Computed values

DFT-PBE predicts that PrFeSi2 in Cmcm, orthorhombic has a G of 80 GPa and a modulus of elasticity in tension of 194 GPa.

DFT-r2SCAN predicts that cristobalite silicon dioxide in P41212, tetragonal has a G of 43 GPa and a modulus of elasticity in tension of 65 GPa. As measured, it has a shear modulus of 39.1 GPa (α-cristobalite, 298 K, Voigt-Reuss-Hill average) and a Young's modulus of 65.17 GPa (α-cristobalite, 298 K, isotropic aggregate average from single-crystal elastic constants).

r2SCAN+rVV10 gives Cs2PbHgCl6 in C2/m a G of 7 GPa and a modulus of elasticity in tension of 20 GPa.

DFT-PBE gives Gd2OsB6 in Pmma, orthorhombic a G of 173.4 GPa and a modulus of elasticity in tension of 404 GPa.

r2SCAN+rVV10 predicts that Tl2HgSe4 in Pmn21, orthorhombic has a G of 13 GPa and a modulus of elasticity in tension of 35 GPa.

DFT-r2SCAN predicts that ThGaSi in I41md, tetragonal (non-spin-polarized) has a G of 41 GPa and a modulus of elasticity in tension of 109 GPa.

r2SCAN+U gives FeOsO4 in P2/c, monoclinic a G of 58.6 GPa and a modulus of elasticity in tension of 159 GPa.

DFT-r2SCAN predicts that Mg3ZrAu4 in Im-3m, cubic has a G of 35 GPa and a modulus of elasticity in tension of 94 GPa.